{"compound": "KMg4P3 (potassium magnesium phosphide)", "space_group": "R-3m, #166", "method": "r2SCAN", "net magnetic moment μ [μB per atom]": 0.00}
{"compound": "2H-CuScO2", "space_group": "P63/mmc", "method": "HSE06", "net magnetic moment μ [μB per atom]": 0.00}
{"compound": "intermetallic BaRuSn", "space_group": "P4/nmm, #129", "method": "r2SCAN+rVV10", "net magnetic moment μ [μB per atom]": 0.00}
{"compound": "PdCu5Sb3 (palladium copper antimonide)", "space_group": "Pmmn, #59", "method": "LDA", "net magnetic moment μ [μB per atom]": 0.00}
{"compound": "Nb3N5 (niobium nitride)", "space_group": "Cmcm, #63", "method": "r2SCAN", "net magnetic moment μ [μB per atom]": 0.00}
{"compound": "Ru5Al3", "space_group": "Im-3m", "method": "r2SCAN", "net magnetic moment μ [μB per atom]": 0.00}
{"compound": "TlMo3Te3 (thallium molybdenum telluride)", "space_group": "P6_3/m, #176", "method": "r2SCAN+rVV10", "net magnetic moment μ [μB per atom]": 0.00}
{"compound": "Ti3O (titanium oxide)", "space_group": "P6_3/mmc, #194", "method": "r2SCAN", "net magnetic moment μ [μB per atom]": 0.00}
{"compound": "HfTi5Cr6C9 (hafnium titanium chromium carbide)", "space_group": "Cm, #8", "method": "r2SCAN", "net magnetic moment μ [μB per atom]": 0.00}
{"compound": "KTaO3", "space_group": "Pm-3m", "method": "PBEsol", "net magnetic moment μ [μB per atom]": 0.00}
{"compound": "MoCrAl3Si (molybdenum chromium aluminum silicide)", "space_group": "P2/c, #13", "method": "r2SCAN", "net magnetic moment μ [μB per atom]": 0.00}
{"compound": "HgGaS2Cl", "space_group": "Cmc21", "method": "r2SCAN+rVV10", "net magnetic moment μ [μB per atom]": 0.00}
{"compound": "ordered Mg0.75Cd0.25VF4", "space_group": "Imm2, #44", "method": "r2SCAN+U", "remark": "the magnetic order is undecided", "net magnetic moment μ [μB per atom]": 0.00}
{"compound": "Ca4P2O", "space_group": "I-42d", "method": "r2SCAN+rVV10", "net magnetic moment μ [μB per atom]": 0.00}
{"compound": "Cu1 H2 O8 S2", "space_group": "P2_1/c, #14", "method": "PBEsol", "net magnetic moment μ [μB per atom]": 0.08}
{"compound": "BePtBr6 (beryllium platinum bromide)", "space_group": "C222_1, #20", "method": "r2SCAN", "net magnetic moment μ [μB per atom]": 0.00}